Computed values

Q: What does r2SCAN+rVV10 give for the etch step (*O)3SiF + CH3F(g) → (*O)2SiF2 + *OCH3 (CH3F breaking the Si-O back bond) on non-crystalline SiO2 bearing 4.1 fluorine atoms per nm² (Si center, neighbors before reaction F (1.56 Å), O (1.61 Å), O (1.62 Å) and O (1.64 Å), scission of the 1.61 Å bond, 1.45 nm² cell) (remark: this method missed its lab check on barriers; one patch of a glass that a learned potential made; one site of one small amorphous model; other bonds change too; the surface is metastable, as it has a lower form)?
A: The activation energy from the adsorbed state is 2.63 eV, the TS energy relative to isolated reactants is 2.28 eV, the activation barrier in the backward direction from an intermediate is 1.79 eV and the effective barrier (largest energy rise from an earlier to a later state along the pathway) is 2.63 eV.